Computed values

Pca2_1 Hf0.5Zr0.5O2(001) ferroelectric capacitor with Si-terminated CoSi2(001) electrodes under short-circuit boundary conditions, 8 cation planes thick, ordered alloy, fluorite-type CoSi2 strained to fit the film, abrupt single-domain model, polarization counted from cubic fluorite, with 1/2 O added for each outermost cation at its top interface, polarized toward the top interface, at the interface that the polarization points away from by r2SCAN+rVV10 (remark: not checked against measurements; the electrode is strained by up to 5.1%) -> density of atomic contacts across the interface between film-side O and electrode-side Si 7.6 per nm², d_min(O_film–Si_electrode) 1.68 Å, mean contact distance between the film's oxygen and the electrode's silicon atoms 1.68 Å, density of atomic contacts across the interface between film-side Zr and electrode-side Si 11.4 per nm², d_min(Zr_film–Si_electrode) 3.12 Å, mean contact distance between the film's zirconium and the electrode's silicon atoms 3.30 Å